Computed values

With GGA-PBEsol, we obtain for CdAs2O6 (P-31m) (+3% biaxial strain in the (0001) plane) a strain normal to the (0001) plane of -2.518 %.

With GGA-PBE, we obtain for hexagonal iron platinum arsenide (FePtAs) (P-62m) (-1.2% isotropic strain within the (0001) plane) a strain normal to the (0001) plane of 1.811 %.

With r²SCAN, we obtain for hexagonal tungsten molybdenum nitride (W2Mo5N7) (P-6m2) (+1% isotropic strain within the (0001) plane) a strain normal to the (0001) plane of -0.640 %.

With GGA-PBE, we obtain for trigonal gallium aluminum nitride (GaAlN2) (P3m1) (-1.6% isotropic strain within the (0001) plane) a strain normal to the (0001) plane of 0.748 %.

With rVV10, we obtain for trigonal SnGeO4 (P-3m1) (-2% isotropic strain within the (0001) plane) a strain normal to the (0001) plane of 1.645 %.

Calculations on trigonal intermetallic CoPtCu (P3m1) (-1.6% isotropic strain within the (0001) plane) with GGA-PBEsol yield a strain normal to the (0001) plane of 1.232 %.

With PBE+D3(BJ), we obtain for trigonal HfSSe (P3m1) (+0.5% isotropic strain within the (0001) plane) a strain normal to the (0001) plane of -0.198 %.

Calculations on NiAs-type TiAs (P6_3/mmc) (-0.8% isotropic strain within the (0001) plane) with r²SCAN yield a strain normal to the (0001) plane of 0.748 %.

With GGA-PBEsol, we obtain for corundum-type In2O3 (R-3c) (-2.4% biaxial strain in the (0001) plane) a strain normal to the (0001) plane of 2.702 %.

Calculations on rhombohedral AlB4N4P (R3m) (+0.75% isotropic strain within the (0001) plane) with GGA-PBE yield a strain normal to the (0001) plane of -0.221 %.

Calculations on rhombohedral barium strontium titanium oxide (BaSrTi2O6) (R3m) (-1.6% isotropic strain within the (0001) plane) with GGA-PBE yield a strain normal to the (0001) plane of 0.614 %.

Calculations on rhombohedral tin germanide (SnGe) (R3m) (+1.5% isotropic strain within the (0001) plane) with GGA-PBEsol yield a strain normal to the (0001) plane of -0.961 %.

With r2SCAN+D3(BJ), we obtain for Hf3SSe5 (R3) (+0.5% biaxial strain in the (0001) plane) a strain normal to the (0001) plane of -0.217 %.

Calculations on hexagonal AlBNP (P-6m2) (-1.6% isotropic strain within the (0001) plane) with PBE+D3(BJ) yield a strain normal to the (0001) plane of 0.384 %.

With PBE+D3(BJ), we obtain for rhombohedral bismuth telluride (Bi2Te3) (R-3m) (+1% isotropic strain within the (0001) plane) a strain normal to the (0001) plane of -1.086 %.

Calculations on trigonal lithium calcium aluminum fluoride (LiCaAlF6) (P-31c) (+1.5% isotropic strain within the (0001) plane) with GGA-PBEsol yield a strain normal to the (0001) plane of -1.471 %.

With GGA-PBE, we obtain for ilmenite TiFeO3 (+1% isotropic strain within the (0001) plane) a strain normal to the (0001) plane of -1.002 %.

Calculations on trigonal PtBi2 (P31m) (-3% isotropic strain within the (0001) plane) with GGA-PBE yield a strain normal to the (0001) plane of 4.038 %.

With LDA, we obtain for rhombohedral ZnGeN2 (R3m) (+1.6% isotropic strain within the (0001) plane) a strain normal to the (0001) plane of -0.842 %.

Calculations on trigonal MgI2O6 (P3) (+0.8% isotropic strain within the (0001) plane) with PBE+D3(BJ) yield a strain normal to the (0001) plane of -0.994 %.

With GGA-PBEsol, we obtain for Mg3P2 (P-3m1) (+0.5% biaxial strain in the (0001) plane) a strain normal to the (0001) plane of -0.321 %.

With GGA-PBEsol, we obtain for hexagonal strontium gallium nitride (Sr6GaN5) (P6_3/mcm) (+1% isotropic strain within the (0001) plane) a strain normal to the (0001) plane of -0.431 %.

With r²SCAN, we obtain for trigonal In5AlP4As2 (P3m1) (-3% isotropic strain within the (0001) plane) a strain normal to the (0001) plane of 1.579 %.

Calculations on trigonal ScGe2SbTe5 (P3m1) (-0.75% isotropic strain within the (0001) plane) with rev-vdW-DF2 yield a strain normal to the (0001) plane of 0.585 %.